DFT results

| Compound | Symmetry | System | Functional | Result |
|---|---|---|---|---|
| CsGdTe4 | P4/nbm | (100) surface, 6.8 Å film | hybrid DFT (HSE06) | max. atomic spin moment m_s 7.095 Bohr magnetons |
| Y2Ni3ZnGe4 | P-4m2 | Al substituting for Zn, 1 in 4 | DFT (r2SCAN) | length of lattice vector a 4.039 Å; c 9.964 Å; average bond length at the dopant site (4 nearest neighbors) 2.511 Å; ΔV_atom/V_atom 0.185 % |